| compound | system | method | remark | size of the quadrupole coupling C_Q of ¹¹⁵In (mean over 9 sites where that is In) [MHz] | size of the quadrupole coupling C_Q of ¹¹⁵In (lowest of 9 sites where that is In) [MHz] | size of the quadrupole coupling C_Q of ¹¹⁵In (highest of 9 sites where that is In) [MHz] | scatter (1σ) of the size of the quadrupole coupling C_Q of ¹¹⁵In (over 9 sites where that is In) [MHz] | size of the quadrupole coupling C_Q of ¹¹⁵In (mean over the 5 sites where it's bonded to 4 O and 1 H) [MHz] | size of the quadrupole coupling C_Q of ¹¹⁵In (mean over the 4 sites where it's bonded to 5 O and 1 H) [MHz] |
|---|---|---|---|---|---|---|---|---|---|
| amorphous InGaZnO4 of low density (5.53 g/cm³) | nearest metal to an H on metal at interstitial H (charge -1) | HSE06 on r2SCAN geometries | such values missed their lab check, which had only other elements; a learned potential made the glass; some sites include a lasting rearrangement of the glass; most sites probably have a lower form | 241 | 113 | 535 | 166 | 309 | 156 |